crystal & space group & system & method & result \\
\hline
antifluorite potassium sulfide (111) surface & - & slab thickness = 4.2 Å & GGA-PBE & ionization potential (IP) 2.98 eV \\
Ga₃B₂As₅ & Cm & - & GGA-PBEsol & lattice parameter along the a axis 6.498 Å; length of lattice vector b 3.752 Å; unit-cell parameter c 15.68 Å \\